Calculated properties

We ran SevenNet-l3i5 (machine-learned potential) on Eu4NiPtCu2Al8 in Cm and found that its transverse speed of sound in a polycrystal is 2.002 km/s and its elastic Debye temperature is 244.7 K.